At the PBEsol level, a neutral Ga vacancy (site 1 of 2) in Ga2NAs in Pmc21 (32-atom cell) shows a density of states within about 0.4 eV of the Fermi level of 0.144 states/eV per atom.
At the HSEsol level, a zinc atom occupying a silver lattice site (site 3 of 4) in Ag₂Cu₃In in P3m1 (1 of 16 replaced) shows a density of states within about 0.4 eV of the Fermi level of 0.260 states/eV per atom.
At the TM level, SrZn₂Al₅ in Immm (remark: doubtful) shows a density of states within about 0.4 eV of the Fermi level of 0.293 states/eV per atom.
According to PBEsol, SrPd₆Si₄ in P6̄m2 has a density of states within about 0.4 eV of the Fermi level of 0.377 states/eV per atom.